Simulation summary

## monoclinic In2Ge2O7
DFT-LDA results
computed widest gap near the Fermi level: 1.890 eV
computed gap between filled and empty levels: 1.890 eV
expt.: band gap = 4.43 eV

## rhombohedral Ti2SnN (11-20) [R3m], 7.7 Å film
HSE results
work function: 3.6 eV

## tetragonal LaRhSn5 [P4/mmm], neutral Rh on the La site, 28-atom cell, from the pure elements
SOGGA results
remark: doubtful: it includes the strain energy of another functional's geometry
formation energy: 2.8 eV

## Ni2Cu13 [P-1]
vdW-DF2 results
density of states within about 0.4 eV of the Fermi level: 0.398 states/eV per atom

## orthorhombic BaTiO3 [C2221], Ba-site Bi (site 1 of 2), 1 in 6
HSE results
computed widest gap near the Fermi level: 3.559 eV
computed gap between filled and empty levels: 0.000 eV
expt.: BaTiO3 (P4mm): band gap = 3.3 eV (n-type)

## tetragonal Sr2OPo (100) [P4/nmm], 9.6 Å film
DFT-LDA results
remark: doubtful: it includes the strain energy of another functional's geometry
surface energy: 0.7 J/m²

## orthorhombic TiRh5 (100) [Cmmm], 3.8 Å film
DFT-LDA results
density of states within about 0.2 eV of the Fermi level: 1.831 states/eV per atom

## WSnS3Se [Imm2], (110) surface, 5.1 Å film
GGA-PBEsol results
work function: 5.1 eV

## trigonal InGa3TeSe3 [P3m1], Se-site I (site 2 of 3), 1 in 12
HSE06+D3(BJ) results
remark: doubtful: it includes the strain energy of another functional's geometry
substitution energy: 1.4 eV

## rhombohedral Bi2PoSe2 [R3m]
rVV10 results
remark: doubtful: the gap is so narrow that the bands may be inverted
hole mass (harmonic mean over directions): 0.164 m_e

## orthorhombic Hf2B3 (100) [Cmcm], 6.9 Å film
HSEsol results
remark: doubtful: it includes the strain energy of another functional's geometry
surface energy: 3.9 J/m²

## orthorhombic YLuCl3F3 [Fmm2]
GGA-PBEsol results
formation energy: -3.1 eV per atom

## Pd2Cu3Ga8 [Cmmm], (010) surface, 12.3 Å film
GGA-PBEsol results
remark: doubtful
density of states within about 0.2 eV of the Fermi level: 0.284 states/eV per atom

## TaNi7 [P-6m2], Cu substituting for Ni (site 1 of 3), 1 in 21
optB88-vdW results
density of states within about 0.4 eV of the Fermi level: 1.248 states/eV per atom

## tetragonal Ti2MoSb (110) [P4/mmm], 12.0 Å film
HSE results
remark: doubtful: it includes the strain energy of another functional's geometry
surface energy: 1.5 J/m²

## CaRuFeP2 [I-4m2]
v2-sregTM results
density of states within about 0.4 eV of the Fermi level: 0.411 states/eV per atom

## triclinic V5O12 [P1], neutral Li interstitial, 34-atom cell
r²SCAN results
net spin moment of the cell: 3 μB
largest spin moment on one atom: 0.642 μB

## Hf3Zr2Se7Te3 [P3m1]
optB88-vdW results
density of states within about 0.4 eV of the Fermi level: 0.240 states/eV per atom

## CrVO4-type AlPO4, P-site Sn, 1 in 8
vdW-DF2 results
net spin moment of the cell: 1.001 μB
largest spin moment on one atom: 0.264 μB

## monoclinic Pt4S3Se5 [Cm]
HSE06+D3 results
lattice constant a: 12.12 Å
lattice constant b: 3.646 Å
lattice constant c: 12.14 Å
density: 8.851 g/cm³
mean distance to the nearest neighbour: 2.431 Å
β of the conventional cell: 117.3 °

## hexagonal VB2 (10-11), 7.8 Å film
PBEsol+DMFT results
largest lasting moment of a d shell in the paramagnet: 0.152 μB
largest instantaneous moment of a d shell: 1.778 μB
mass enhancement of the quasiparticles: 1.195

## rhombohedral Rb2KCu3As2 [R-3m]
MS1 results
formation energy: -0.3 eV per atom

## tetragonal Li4AlGa3Se8 [I-4m2]
PET-MAD-S 1.6 (machine-learned potential) results
transverse speed of sound in a polycrystal: 2.263 km/s
elastic Debye temperature: 263.9 K

## monoclinic Rb6Tl3As2P [C2]
vdW-DF3-opt1 results
remark: doubtful: the gap is so narrow that the bands may be inverted
hole mass (harmonic mean over directions): 0.536 m_e

## Mn3Ge [Pm-3n]
HSE results
computed band gap: 0.0 eV
expt.: Mn3Ge (phase not stated): band gap = 0 eV (a metal, no gap)

## monoclinic Sr5S4Se (100) [C2/m], 6.1 Å film
GGA-PBEsol results
surface energy: 1.2 J/m²

## monoclinic In2HfSiO7 (010) [Cm], 4.4 Å film
HSE results
mean distance to the nearest neighbour: 1.833 Å
distance between the film's outermost nuclei: 3.416 Å
shortest distance between two atoms: 1.617 Å

## Ta3Nb2Mo2P7 [P3m1], Hf substituting for Nb (site 2 of 2), 1 in 6
BEEF-vdW results
density of states within about 0.4 eV of the Fermi level: 0.354 states/eV per atom

## rhombohedral V3C2 (0001) [R-3c], 4.6 Å film
PBEsol+DMFT results
largest lasting moment of a d shell in the paramagnet: 0.158 μB
largest instantaneous moment of a d shell: 1.780 μB
mass enhancement of the quasiparticles: 1.216

## tetragonal EuZn [P4/mmm], neutral Eu on the Zn site, 32-atom cell, Zn-rich
r²SCAN results
formation energy: 1.8 eV

## Ga8PAs6Sb [Cm]
TM results
remark: doubtful: it includes the strain energy of another functional's geometry
formation energy: -0.3 eV per atom

## Ag5Cu [P-3m1], Mn substituting for Cu, 1 in 4
TM results
remark: doubtful: it includes the strain energy of another functional's geometry
substitution energy: 0.2 eV